formula	space group	theory	mean atomic volume [Å³/atom]
SnTiO2S2	Cmmm	MACE-MPA-0 (machine-learned potential)	16
monoclinic W₃Ta₂Ge₅Si₅	Cm, No. 8	PET-OMAD-S (machine-learned potential)	15